perovskite sodium metaantimonate (space group Pnma)
functional: HSE
calculated minimum direct band gap: 3.14 eV
measured: NaSbO3 (ilmenite, R-3): band gap 3.6 eV

ordered BaZr0.25Ti0.75O3 (space group P4mm)
functional: r²SCAN
calculated minimum direct band gap: 2.56 eV

TlAgF2 (space group Fm-3m)
functional: HSE
calculated minimum direct band gap: 3.75 eV
density: 8.83 g/cm³
decomposition energy (negative if stable): 148 meV atom⁻¹

Ge4P3H7 (space group P1)
functional: HSE
calculated minimum direct band gap: 1.39 eV

Mn2PI (space group P-3m1)
functional: r²SCAN
calculated minimum direct band gap: 1.17 eV

thallium(III) oxychloride (TlOCl) (space group Pmmn)
functional: r²SCAN
calculated minimum direct band gap: 1.45 eV

TlTaBr6 (space group I-4)
functional: HSE
calculated minimum direct band gap: 2.88 eV

arsenous chloride (AsCl3) (space group P212121)
functional: r²SCAN+rVV10
calculated minimum direct band gap: 4.45 eV

NaAuTe2 (space group P4/mbm)
functional: HSE
calculated minimum direct band gap: 1.05 eV

Y(CO3)(OH)·H2O (space group P21)
functional: HSE
calculated minimum direct band gap: 7.16 eV

NiTeO4 (space group I41md)
functional: r²SCAN+U
calculated minimum direct band gap: 0.45 eV

CdInIrS4 (space group Imma)
functional: HSE
calculated minimum direct band gap: 1.99 eV

ordered Au2Se0.5S0.5 (space group P-43m)
functional: HSE
calculated minimum direct band gap: 3.07 eV

ScSnS2Cl (space group Pnma)
functional: GGA-PBE
calculated minimum direct band gap: 1.32 eV

K2CoVO4(OH) (space group Ama2)
functional: r²SCAN+U
calculated minimum direct band gap: 3.13 eV

AcCuCl4 (space group P-6)
functional: HSE
calculated minimum direct band gap: 3.41 eV

LuSc3S6 (space group C2/m)
functional: HSE
calculated minimum direct band gap: 2.58 eV

MgV2F6 (space group P1)
functional: r²SCAN+U
calculated minimum direct band gap: 2.57 eV

CuNiO2 (space group C2/m)
functional: r²SCAN+U
calculated minimum direct band gap: 1.59 eV

La2MgGeO6 (space group R-3)
functional: r²SCAN
calculated minimum direct band gap: 5.00 eV

TlMnO(OH)3 (space group P-1)
functional: r²SCAN+U+rVV10
calculated minimum direct band gap: 1.96 eV

PdGeTeO6 (space group P312)
functional: HSE
calculated minimum direct band gap: 3.45 eV

PrTiO2N (space group Pna21)
functional: GGA-PBE
remark: 4f levels left out
calculated minimum direct band gap: 1.49 eV

KVHCl2 (space group Cmcm)
functional: HSE
calculated minimum direct band gap: 4.17 eV

RbPd2Br5 (space group C2/c)
functional: HSE
calculated minimum direct band gap: 1.81 eV

SrBe2Sb2 (space group P-3m1)
functional: HSE
calculated minimum direct band gap: 1.41 eV

AlMoO3 (space group P63/mmc)
functional: r²SCAN+U
calculated minimum direct band gap: 3.76 eV

YBS3 (space group Pna21)
functional: HSE
calculated minimum direct band gap: 3.36 eV

CaFeO2 (space group P-4m2)
functional: r²SCAN+U+rVV10
calculated minimum direct band gap: 1.89 eV

PbGeMo2S6 (space group Pc)
functional: HSE
calculated minimum direct band gap: 1.32 eV

Ca3LuSb3 (space group R3c)
functional: HSE
calculated minimum direct band gap: 1.25 eV

YSbO4 (space group P2/c)
functional: GGA-PBEsol
calculated minimum direct band gap: 2.59 eV